Simulation summary

Within LDA, the (010) surface of WMoSi4 [Cmmm] (11.7 Å film) is found to have a mean distance to the nearest neighbour of 2.530 Å, a distance between the film's outermost nuclei of 10.16 Å and a shortest distance between two atoms of 2.486 Å.

The (001) surface plane of Nb (niobium) [Im-3m] (4.9 Å film) was studied in PBEsol, where its mean distance to the nearest neighbour equals 2.716 Å, its distance between the film's outermost nuclei equals 2.849 Å and its shortest distance between two atoms equals 2.716 Å.

Within PBE, Ti2SiTe6(010) [C2/m] (3.6 Å film) is found to have a mean distance to the nearest neighbour of 2.590 Å, a distance between the film's outermost nuclei of 2.869 Å and a shortest distance between two atoms of 2.547 Å.

Within PBE, the (010) surface plane of HfTiO4 (hafnium titanate) [P2_1/m] (7.3 Å film) is found to have a mean distance to the nearest neighbour of 1.881 Å, a distance between the film's outermost nuclei of 6.366 Å and a shortest distance between two atoms of 1.802 Å.